B3LYP gives MgCd2Zn3O6 (space group P3m1) a computed band gap of 1.78 eV.